{"formula": "TiZrCN", "sg": "R3m, No. 160", "case": "B on the C site, sublattice concentration 1/7", "xc": "r2SCAN meta-GGA", "D(E) averaged from about 0.4 eV below to about 0.4 eV above E_F [states/eV per atom]": 0.283}
{"formula": "HgZn2SeTe2", "sg": "P3m1, No. 156", "xc": "Stillinger-Weber (force field)", "remark": "without LO-TO splitting", "highest Γ-point phonon frequency [cm^-1]": 303}